Computed values

Q: What does optB86b-vdW give for AuSeO₃ (P1̄)?
A: The net moment is 0.00 μB per atom.

Q: What does r2SCAN+rVV10 give for Li₂VF₆ (C2/m) (remark: the magnetic order is undecided)?
A: The net moment is 0.11 μB per atom.

Task: estimate the r2SCAN meta-GGA result for RbLa₄As₂Te₃ (R3m).
Answer: net moment 0.00 μB per atom

Q: What does r2SCAN meta-GGA give for Tl₂GeO₃ (Cmc2₁)?
A: The net moment is 0.00 μB per atom.

Task: estimate the r2SCAN meta-GGA result for AcNiGa (P4/nmm).
Answer: net moment 0.00 μB per atom

Q: What does vdW-DF-cx give for MoTe2 (P-62c)?
A: The net moment is 0.00 μB per atom.

Q: What does r2SCANh give for Ag₂₃S₈Br₈Cl (Pm)?
A: The net moment is 0.00 μB per atom.

Q: What does r2SCAN+rVV10 give for CsTaO3 (P4mm)?
A: The net moment is 0.00 μB per atom.

Task: estimate the DFT (PBEsol) result for Ge₂Nb₉S₆ (P6̄2m).
Answer: net moment 0.00 μB per atom

Q: What does r2SCAN+D4 give for GaGeH₃CO₃ (R3̄)?
A: The net moment is 0.00 μB per atom.

Q: What does r2SCAN meta-GGA give for HfZrFe2Ru2Si2 (P-4m2)?
A: The net moment is 0.00 μB per atom.

Q: What does r2SCAN+rVV10 give for PrC₁₂Br₂ (Fmmm) (remark: 4f moments left out)?
A: The net moment is 0.00 μB per atom.

Q: What does SCAN give for molybdenum trioxide (MoO₃) (I23)?
A: The net moment is 0.00 μB per atom.

Q: What does revTPSS give for Ti₅N₆ (P3)?
A: The net moment is 0.00 μB per atom.

Task: estimate the r2SCAN meta-GGA result for Ta₂Sn₂C (P3̄m1).
Answer: net moment 0.00 μB per atom

Task: estimate the r2SCAN+U result for Ni₆In₂O₉ (R3̄).
Answer: net moment 0.00 μB per atom

Task: estimate the HSE06+D3 result for Ag₂CdSiSe₃S (Cm).
Answer: net moment 0.00 μB per atom

Task: estimate the r2SCAN+rVV10 result for LiTa₄Se₈ (C2/m).
Answer: net moment 0.00 μB per atom

Task: estimate the r2SCAN meta-GGA result for Ca10(O2)(PO4)6 (P-3).
Answer: net moment 0.00 μB per atom

Task: estimate the r2SCAN meta-GGA result for YGe (I4₁/amd) (remark: the magnetic order is undecided).
Answer: net moment 0.08 μB per atom

Q: What does r2SCAN meta-GGA give for Heusler Fe₂TiGe?
A: The net moment is 0.00 μB per atom.

Task: estimate the r2SCAN meta-GGA result for Ti₆RhGa (Pmna) (remark: the magnetic order is undecided).
Answer: net moment 0.09 μB per atom

Q: What does r2SCAN+rVV10 give for NaSrSn₃GeAs₄ (R3m)?
A: The net moment is 0.00 μB per atom.

Task: estimate the r2SCAN meta-GGA result for YZr₂Ta₃C₆ (C2/m).
Answer: net moment 0.00 μB per atom

Task: estimate the r2SCAN meta-GGA result for Sc₅Ni₃ (P4/ncc) (remark: the magnetic order is undecided).
Answer: net moment 0.05 μB per atom

Task: estimate the r2SCAN+rVV10 result for Cd₃TeSe₂ (P3m1).
Answer: net moment 0.00 μB per atom

Q: What does r2SCAN+U give for La₅V₂O₁₂ (C2) (remark: the magnetic order is undecided)?
A: The net moment is 0.05 μB per atom.

Q: What does r2SCAN meta-GGA give for NaMnAs (P4/nmm)?
A: The net moment is 0.00 μB per atom.

Q: What does r2SCAN meta-GGA give for Ta₁₀Ir₂Ga₃ (Pnnm)?
A: The net moment is 0.00 μB per atom.

Q: What does r2SCAN meta-GGA give for magnesium metasilicate post-perovskite (Cmcm)?
A: The net moment is 0.00 μB per atom.

Q: What does r2SCAN meta-GGA give for Ni3As5 (Cmc21)?
A: The net moment is 0.00 μB per atom.

Q: What does r2SCAN meta-GGA give for UCoC₂ (P4/nmm)?
A: The net moment is 0.00 μB per atom.